Calculations on the (140) surface of Li2Ca3N6 [Pmma] (ending in 0.5 Ca (out of CaN) over 0.5 N (out of 2 N), 0.5 N (out of CaN), half a plane of Li, half a plane of Li, CaN0.5 (out of CaN), half a plane of N, 1.5 N (out of 2 N), Ca0.5N (out of CaN) and Li and, on the other side, ending in 0.5 Ca (out of CaN) over 0.5 N (out of 2 N), half a plane of N, 0.5 N (out of CaN), half a plane of Li, Ca, half a plane of Li, CaN0.5 (out of CaN), 2 N, 1.5 N (out of 2 N), Ca0.5N (out of CaN) and Li) with r²SCAN yield an avg. surface energy γs of 0.92 J/m2 and a mean direction-averaged surface stress (tensile positive) of 0.1 N/m.
With r²SCAN, we obtain for the (010) surface of Y4Pd3Ge [Pmm2] (ending in Y2Pd2 over Y2PdGe and, on the other side, ending in Y2PdGe over Y2Pd2) an avg. surface energy γs of 1.29 J/m2 and a mean direction-averaged surface stress (tensile positive) of 1.2 N/m.
With r²SCAN, we obtain for the (110) surface of Cs2Al2As2O7 [Imm2] (ending in half a plane of CsO2 over As) an avg. surface energy γs of 0.91 J/m2, an ESS − EV (filled surface states) of 1.12 eV and a mean direction-averaged surface stress (tensile positive) of 0.2 N/m.
Calculations on a cubic GdIr2(111) slab [#227] (terminated by half a layer of Gd over Ir and, on the other side, terminated by half a layer of Gd over 3 Ir) with r²SCAN yield an avg. surface energy γs of 2.08 J/m2 and a mean direction-averaged surface stress (tensile positive) of 2.8 N/m.
With r²SCAN, we obtain for a trigonal Ba7Al13(10-11) slab [#164] (terminated by Ba over Al and, on the other side, terminated by Ba over Ba and Al) an avg. surface energy γs of 0.63 J/m2 and a mean direction-averaged surface stress (tensile positive) of 0.6 N/m.
With r²SCAN, we obtain for a rhombohedral Cu2Cr3GeS8(0001) slab [#166] (terminated by Ge over Cu and, on the other side, terminated by Cu over 3 S) an avg. surface energy γs of 0.66 J/m2 and a mean direction-averaged surface stress (tensile positive) of 0.0 N/m.
Calculations on a hexagonal CaNi2Si(10-10) slab [#194] (terminated by half a layer of CaNi2 over CaNi2 and, on the other side, terminated by half a layer of CaNi2 over 2 Si) with r²SCAN yield an avg. surface energy γs of 1.77 J/m2 and a mean direction-averaged surface stress (tensile positive) of 0.8 N/m.
Calculations on a tetragonal CaCu4Al8(110) slab [#139] (terminated by 2 Al over 2 Al and 2 Cu and, on the other side, terminated by CaCu2 over 2 Al) with r²SCAN yield an avg. surface energy γs of 1.29 J/m2 and a mean direction-averaged surface stress (tensile positive) of 1.3 N/m.
With r²SCAN, we obtain for a tetragonal LaFeRhGe2(101) slab [#119] (terminated by Fe over Ge and, on the other side, terminated by La over Rh) an avg. surface energy γs of 1.41 J/m2 and a mean direction-averaged surface stress (tensile positive) of 0.5 N/m.
Calculations on the (001) surface of Sr3Ga2P4 [C2/c] (ending in half a plane of Sr over GaP) with r²SCAN yield an avg. surface energy γs of 0.66 J/m2, an ESS − EV (filled surface states) of 0.21 eV and a mean direction-averaged surface stress (tensile positive) of 0.2 N/m.
Calculations on the (10-11) surface of Fe3Ni [R-3m] (ending in FeNi over 2 Fe and, on the other side, ending in 2 Fe over FeNi) with r²SCAN yield an avg. surface energy γs of 2.57 J/m2 and a mean direction-averaged surface stress (tensile positive) of 1.9 N/m.
With r²SCAN, we obtain for the (101) surface of Ba2Mn2OSe2F2 [I4/mmm] (ending in MnO over Ba and, on the other side, ending in Ba over F) an avg. surface energy γs of 0.70 J/m2, an unoccupied surface-state depth (Ec − Ess) of 0.21 eV and a mean direction-averaged surface stress (tensile positive) of 0.5 N/m.